DFT results

the reaction AlH2(N(CH3)3)* → AlH2* + N(CH3)3* on Co(0001) by r2SCAN+rVV10//rev-vdW-DF2 (remark: the same calculation in rev-vdW-DF2 missed its lab check; only an estimate, as no saddle converged; a reactant or product has no intact minimum; further bonds break past the saddle) => forward activation barrier from the adsorbed reactant 1.44 eV